Simulation summary

Within GGA-PBE, SiAs2O7 (P63/m) (on the lattice of SiP2O7) (remark: doubtful) is found to have a directionally averaged hole effective mass (harmonic mean) of 3.410 m_e. Hg$_{3}$SbAs (Cmme) (at 1.5 GPa) was studied in GGA-PBEsol, where its calculated density equals 10.65 g/cm³, its average distance from each atom to its closest neighbor equals 2.800 Å and its average distance from the Hg site to its 8 nearest neighbors equals 3.132 Å.